Simulation summary

## La2Pt3InGa4 (space group P-4m2, tetragonal)
DFT-r2SCAN results
orbital-resolved DOS at EF for La 5d (eV⁻¹ per La atom): 0.72
orbital-resolved DOS at EF for La 4f (eV⁻¹ per La atom): 0.083
orbital-resolved DOS at EF for Pt 5d (eV⁻¹ per Pt atom): 0.26
orbital-resolved DOS at EF for In 5s (eV⁻¹ per In atom): 0.019
orbital-resolved DOS at EF for In 5p (eV⁻¹ per In atom): 0.26
orbital-resolved DOS at EF for Ga 4s (eV⁻¹ per Ga atom): 0.034

## La2Rh4Sn3Ge (space group P-4m2)
DFT-r2SCAN results
orbital-resolved DOS at EF for Ge 4p (eV⁻¹ per Ge atom): 0.49

## LaPtGe3 (space group I4mm)
DFT-r2SCAN results
orbital-resolved DOS at EF for La 5d (eV⁻¹ per La atom): 0.20
orbital-resolved DOS at EF for La 4f (eV⁻¹ per La atom): 0.10
orbital-resolved DOS at EF for Pt 5d (eV⁻¹ per Pt atom): 0.15
orbital-resolved DOS at EF for Ge 4s (eV⁻¹ per Ge atom): 0.042
orbital-resolved DOS at EF for Ge 4p (eV⁻¹ per Ge atom): 0.20

## Zr4GaC2Sb (space group P-6m2)
DFT-r2SCAN results
orbital-resolved DOS at EF for Zr 4d (eV⁻¹ per Zr atom): 0.50
orbital-resolved DOS at EF for Ga 4s (eV⁻¹ per Ga atom): 0.019
orbital-resolved DOS at EF for Ga 4p (eV⁻¹ per Ga atom): 0.21
orbital-resolved DOS at EF for C 2p (eV⁻¹ per C atom): 0.071
orbital-resolved DOS at EF for Sb 5s (eV⁻¹ per Sb atom): 0.024
orbital-resolved DOS at EF for Sb 5p (eV⁻¹ per Sb atom): 0.57